At the r²SCAN level, Ga3RhCa3 (space group C2/m) shows a compression modulus of 51 GPa.

According to r²SCAN, CuNi12Ge3 (space group P4/mmm) has a compression modulus of 210 GPa.

According to r²SCAN, Al2Ni4TiSc (space group P4/mmm) has a compression modulus of 159 GPa.

According to r²SCAN, MgCoRhGe (space group F-43m) has a compression modulus of 148 GPa.

At the r2SCAN+rVV10 level, C9H9Br3N2O3 (space group P-1) shows a compression modulus of 14 GPa.

At the r²SCAN level, AgAlO2 (space group Pna21) shows a compression modulus of 122 GPa.

At the r²SCAN level, CuBa2N2 (space group I4/mmm) shows a compression modulus of 64 GPa.

At the r²SCAN level, SrYPd2Ga2 (space group P-3m1) shows a compression modulus of 70 GPa.

At the r2SCAN+rVV10 level, Ba4AsPO (space group Cmcm) shows a compression modulus of 45 GPa.

At the r²SCAN level, Tm2CuS2O14Te2 (space group P-1) shows a compression modulus of 62 GPa.

According to r²SCAN, GaCr3C2 (space group P6_3/mmc) has a compression modulus of 150 GPa.

According to r²SCAN, NiNbTa (space group Ima2) has a compression modulus of 217 GPa.